Computed values

| crystal | symmetry | method | remark | net magnetic moment [μB/atom] |
|---|---|---|---|---|
| AuMn2Zn | I-4m2 | DFT-PBEsol | not the ground state | 1.75 |